Computed values

formula & symmetry & method & result \\
\hline
YMg$_2$Al$_2$ & I4/mmm & r2SCAN & bare intraband plasma frequency ħω_p 4.42 eV; energy of the lowest-lying plasmon 12.71 eV; quasi-static Q$_{LSPR}$ (−ε$_1$/ε$_2$) at 633 nm 0.42; opaque-surface solar absorptance α$_{sol}$ 39 %; visible light transmittance of a 10 nm film 26 %; spectral width of the indefinite-permittivity range 0.00 eV \\
Pd$_6$Au$_2$Si & Amm2 & r2SCAN & interband part of Im ε(ω) at a photon energy of 3 eV 10; interband part of Im ε(ω) at a photon energy of 5 eV 5.3 \\
Na$_2$Pr$_4$O$_2$Cl$_9$ & P2$_1$/m & r2SCAN & average net Bader charge per Na atom 0.90 e; average net Bader charge per Pr atom 2.04 e; average net Bader charge per O atom -1.39 e; average net Bader charge per Cl atom -0.80 e \\
Pd$_4$ZnIn$_3$ & P4/mmm & r2SCAN & interband part of Im ε(ω) at a photon energy of 0.5 eV 79; interband part of Im ε(ω) at a photon energy of 0.75 eV 21; interband part of Im ε(ω) at a photon energy of 1 eV 8.3; interband part of Im ε(ω) at a photon energy of 1.25 eV 4.3; interband part of Im ε(ω) at a photon energy of 1.5 eV 2.6; interband part of Im ε(ω) at a photon energy of 2 eV 3.6 \\